Computed values

PBEsol gives Li2InNiF8 in Cmmm (at 6 GPa) a net spin moment of 0.08 μB/atom.